Nb2OTe2 (I4/mmm) | r2SCAN+rVV10 | ΔHf: -1.1 eV atom⁻¹
Mo2BP (P6_3/mmc) | r2SCAN meta-GGA | ΔHf: -0.4 eV atom⁻¹
Mn4GeAs (P4mm) | r2SCAN meta-GGA | ΔHf: -0.3 eV atom⁻¹
Zn2O(SeO4) (C2/c), non-spin-polarized | r2SCAN meta-GGA | ΔHf: -1.1 eV atom⁻¹
manganese zinc phosphide (Mn3ZnP2) (P-4m2) | r2SCAN meta-GGA | ΔHf: -0.3 eV atom⁻¹
MnTe2 (I41/amd) | r2SCAN meta-GGA | ΔHf: -0.2 eV atom⁻¹ [measured: MnTe2 (Pa-3): formation enthalpy -125.6 kJ/mol]
thallium copper selenide (TlCu7Se4) (Cm) | r2SCAN meta-GGA | ΔHf: -0.2 eV atom⁻¹
Ba2Ag3P2I (R-3m) | DFT (PBE) | ΔHf: -0.7 eV atom⁻¹